Compound	Space group	Method	ΔH$_f$ [eV atom⁻¹]	experimental value
Ga5AlP3N3	Cm	PBE	-0.40	-
orthorhombic TiSi (titanium monosilicide)	Cmmm, No. 65	PBE	-0.53	TiSi (Pnma): formation enthalpy -39.2 kcal/mol (298 K)